Calculated properties

Compound & Case & Functional & Result \\
\hline
first intermediate on the reaction path for Ta–O cleavage by HF$_2$⁻(aq) in Ta$_2$O$_5$ modeled as the TaO(OH)$_2$-OTaO(OH)$_2$ cluster & no further explicit waters, etchant at 1 mol/L, a path on which the metal first binds the new group; at this point: with the bond whole and a new group other than water on the metal & B3LYP-D4/C-PCM & internuclear distance of the scissile Ta–O bond to the leaving group 1.963 Å; new-bond length d(Ta–F) 1.954 Å; bond angle between the newly attached and departing groups 89 deg \\
fifth transition state in the aqueous cleavage of the Ta-O bond of TaO(OH)2-OTaO(OH)2 (a cluster model of Ta2O5) by HF2⁻ & 3 further explicit waters, etchant at 1 mol/L, a path on which the metal first binds the new group; at this point: Ta-O breaks & B3LYP-D4/C-PCM & internuclear distance of the scissile Ta–O bond to the leaving group 3.313 Å; unsigned wavenumber of the imaginary mode 39 cm⁻¹ \\